First-principles data

Within r2SCAN+rVV10, OTi<sub>3</sub>Zn in Cmcm is found to have an elongation of the equilibrium shape of 1.04, a flatness of the equilibrium shape of 1.03, a share of the equilibrium shape on its main form of face of 28 %, a mean surface energy of the equilibrium shape of 2.27 J/m², a formation energy of a 5 nm particle of -1.097 eV per atom and a sphericity of the equilibrium shape of 0.95. Al<sub>3</sub>Gd<sub>3</sub>O<sub>12</sub>Sc<sub>2</sub> in P1 (ion: H, by: interstitial, directions: 1) was studied in r2SCAN (on a learned potential's structures, which DFT didn't relax again where its forces were small, with any size correction from that potential's own relaxations), where its migration barrier for interstitial H along the easiest path equals 0.769 eV. Gd15Bi16ScO48 in R3 was studied in r2SCAN, where its shear modulus equals 36 GPa and its Young's modulus equals 94 GPa. Within r2SCAN+rVV10, against HSE06's band edges, Fe<sub>Ni</sub> in O1-nickel dioxide in P-3m1 is found to have a defect's donor level, below the conduction-band bottom of 1.18 eV, a defect's acceptor level, above the valence-band top of 2.15 eV, a defect's deepest level, from the nearer band edge of 1.18 eV, a peak of the defect's emission of 1.23 eV and a defect's classical barrier to capture of 5.16 eV. Within r2SCAN+rVV10, TlAuTe3 in P2_1/m, #11 is found to have a magnetic moment of 0.00 μB/atom. Ag2SnTe2Se in Cmc21 was studied in HSE06 with spin-orbit coupling where it matters, at 300 K, where its density-of-states mass of the holes in HSE06 equals 0.68 mₑ. The (211) surface plane of Ga<sub>2</sub>MgTh<sub>2</sub> in P4/mbm was studied in r2SCAN, where its surface energy equals 1.32 J/m2. Ir<sub>2</sub>LaO<sub>6</sub> in P-31m was studied in r2SCAN, where its magnetisation equals 0.00 T and its lead of parallel spins over the best other order equals -7 meV per magnetic atom. The (101) surface plane of L10 PtZn was studied in r2SCAN, where its surface energy equals 1.47 J/m2. Within HSE06, Te2SeO7 in Pmn21 is found to have a calculated least direct gap of 4.69 eV. BaCu2Se2 in Pnma was studied in HSE06+D3, where its magnetic moment equals 0.00 μB/atom. Mn3Co4Al in Im-3m was studied in r2SCAN, where its magnetic moment equals 1.51 μB/atom. Within r2SCAN, Ag<sub>5</sub>RbSe<sub>3</sub> in P4/nbm (remark: another defect is cheaper) is found to have an energy of the cheapest swap of two unlike atoms of 1.76 eV. Within r2SCAN, lithium zirconium nitride in P-3m1 is found to have a density of 4.37 g/cm³, an energy above competing phases of -114 meV/atom and a cohesive energy of 5.00 eV/atom. Within r2SCAN, interstitial P in GeSi7 in P-43m (remark: with the framework broken) is found to have a binding energy of one added P atom of -3.17 eV. Within r2SCAN+rVV10, CPbZr<sub>3</sub> in Pm-3m is found to have a bulk modulus of 138 GPa.